DFT-r2SCAN predicts that La2Sc2HfZrPt4 (C222) (+6.75% shear strain between [100] and [001]) has an average nearest-neighbour interatomic distance of 2.808 Å, a smallest first-neighbour distance of platinum of 2.636 Å and a d_max from Pt to its first coordination shell of 2.757 Å.
DFT-r2SCAN gives Zr2Zn3Al3 (Pmmm) (+1.5% biaxial strain in the (100) plane, other dimensions held) an average nearest-neighbour interatomic distance of 2.870 Å, a smallest first-neighbour distance of zinc of 2.863 Å and a d_max from Zn to its first coordination shell of 2.919 Å.
DFT-r2SCAN gives In3Al2GaN5As (Cm) (-1.5% uniaxial strain along [010], other dimensions held) an average nearest-neighbour interatomic distance of 2.030 Å, a smallest first-neighbour distance of gallium of 2.022 Å and a d_max from Ga to its first coordination shell of 2.314 Å.
HSE06+D3 predicts that N (R-3c) has an average nearest-neighbour interatomic distance of 1.102 Å, a smallest first-neighbour distance of nitrogen of 1.101 Å and a d_max from N to its first coordination shell of 1.102 Å.
DFT-HSE06 gives Na2ThAs2 (P-3m1) (on the lattice of Na2ThP2) an average nearest-neighbour interatomic distance of 2.853 Å and a mean bond length between the As site and its 7 nearest neighbours of 2.910 Å.
DFT-r2SCAN gives Ag9Li (Pmmm) (on the lattice of Ag9Cu) an average nearest-neighbour interatomic distance of 2.830 Å and a mean bond length between the Li site and its 12 nearest neighbours of 2.839 Å.
DFT-r2SCAN gives C54 TiSi2 (+2.25% shear strain between [100] and [001]) an average nearest-neighbour interatomic distance of 2.525 Å, a smallest first-neighbour distance of titanium of 2.535 Å and a d_max from Ti to its first coordination shell of 2.782 Å.
r2SCAN+D3(BJ) gives β-V2O5 (P21/m) (+3% uniaxial strain along [010], other dimensions held) an average nearest-neighbour interatomic distance of 1.711 Å, a smallest first-neighbour distance of oxygen of 1.576 Å and a d_max from O to its first coordination shell of 1.912 Å.
DFT-r2SCAN gives Sc2FeAl4Ga2 (I4/mmm) (on the lattice of Sc2FeAl4Si2) an average nearest-neighbour interatomic distance of 2.549 Å and a mean bond length between the Ga site and its 9 nearest neighbours of 2.775 Å.
r2SCAN+rVV10 predicts that rhombohedral graphite (C) (R-3m) (+1.5% uniaxial strain along [11-20], other dimensions held) has an average nearest-neighbour interatomic distance of 1.421 Å, a smallest first-neighbour distance of carbon of 1.421 Å and a d_max from C to its first coordination shell of 1.433 Å.
DFT-PBEsol predicts that NpBr3 (P63/m) (+2.4% biaxial strain in the (0001) plane, other dimensions held) has an average nearest-neighbour interatomic distance of 3.013 Å, a smallest first-neighbour distance of bromine of 3.013 Å and a d_max from Br to its first coordination shell of 3.610 Å.
r2SCAN+D3(BJ) predicts that PtV2S6 (C2/m) (+2% uniaxial strain along [010], other dimensions held) has an average nearest-neighbour interatomic distance of 2.346 Å, a smallest first-neighbour distance of vanadium of 2.369 Å and a d_max from V to its first coordination shell of 2.477 Å.
DFT-PBEsol gives Fe4NiGa2 (R-3m) (+1.5% biaxial strain in the (0001) plane, other dimensions held) an average nearest-neighbour interatomic distance of 2.438 Å, a smallest first-neighbour distance of iron of 2.361 Å and a d_max from Fe to its first coordination shell of 2.924 Å.
r2SCAN+D3(BJ) gives C18H10Se4 (P-1) (on the lattice of C18H10Te4) an average nearest-neighbour interatomic distance of 1.258 Å and a mean distance between the Se site and its first-shell neighbors of 1.860 Å.
DFT-r2SCAN gives SrPbF6 (R-3) (on the lattice of BaPbF6) an average nearest-neighbour interatomic distance of 2.176 Å and a mean bond length between the Sr site and its 12 nearest neighbours of 2.821 Å.
DFT-r2SCAN predicts that B20 PtAl (P213) (-2.4% uniaxial strain along [001], other dimensions held) has an average nearest-neighbour interatomic distance of 2.554 Å, a smallest first-neighbour distance of platinum of 2.554 Å and a d_max from Pt to its first coordination shell of 2.608 Å.
DFT-r2SCAN predicts that PdIn3 (Pmmn) (on the lattice of PdSn3) has an average nearest-neighbour interatomic distance of 2.785 Å and a mean distance between the In site and its first-shell neighbors of 3.146 Å.
DFT-r2SCAN predicts that CaY3Al8 (R3m) (-3% biaxial strain in the (0001) plane, other dimensions held) has an average nearest-neighbour interatomic distance of 2.864 Å, a smallest first-neighbour distance of aluminum of 2.696 Å and a d_max from Al to its first coordination shell of 2.770 Å.
DFT-r2SCAN gives TiFe5B2 (Immm) (on the lattice of HfFe5B2) (remark: doubtful) an average nearest-neighbour interatomic distance of 2.208 Å and a mean bond length between the Ti site and its 20 nearest neighbours of 2.948 Å.
DFT-r2SCAN predicts that IrRh6Cd (P4/mmm) (on the lattice of IrRh6Zn) has an average nearest-neighbour interatomic distance of 2.648 Å and a mean bond length between the Cd site and its 12 nearest neighbours of 2.726 Å.
DFT-HSE06 predicts that SnPtS4 (P-4m2) (+3% uniaxial strain along [001], other dimensions held) has an average nearest-neighbour interatomic distance of 2.443 Å, a smallest first-neighbour distance of platinum of 2.383 Å and a d_max from Pt to its first coordination shell of 2.393 Å.
DFT-PBEsol predicts that TiOsPb (Cmcm) (on the lattice of TiFePb) has an average nearest-neighbour interatomic distance of 2.647 Å and a mean bond length between the Os site and its 11 nearest neighbours of 2.811 Å.
DFT-r2SCAN gives tetragonal CsSnBr3 (on the lattice of CsPbBr3) an average nearest-neighbour interatomic distance of 3.144 Å and a mean bond length between the Sn site and its 6 nearest neighbours of 2.975 Å.
DFT-r2SCAN predicts that CuInSb (I4mm) (on the lattice of AgInSb) has an average nearest-neighbour interatomic distance of 2.855 Å and a mean bond length between the Cu site and its 12 nearest neighbours of 2.988 Å.